Calculated properties

[DFT-PBEsol] Pb2HfTiO6 (space group Amm2), neutral Hf-on-Pb antisite, 30-atom cell (remark: doubtful: the moment doesn't fit the electron count, so bands are partly filled on this k-mesh): net spin magnetization integrated over the cell = 0.843 μB, max. atomic spin moment ms = 0.384 μB
[DFT (r2SCAN)] Na2TaNbO6 (space group R3), neutral Ta interstitial, 40-atom cell: net spin magnetization integrated over the cell = 1 μB, max. atomic spin moment ms = 0.490 μB
[WC] Al2Se3 (space group #9), Sb_Se (site 1 of 3), 16.7% Sb (remark: doubtful): net spin magnetization integrated over the cell = 0.283 μB, max. atomic spin moment ms = 0.073 μB
[r2SCAN+D3(BJ)] WMoS4 (space group #160), Sb_S (site 4 of 4), 1 in 16 (remark: doubtful: the moment doesn't fit the electron count, so bands are partly filled on this k-mesh): net spin magnetization integrated over the cell = 0.875 μB, max. atomic spin moment ms = 0.163 μB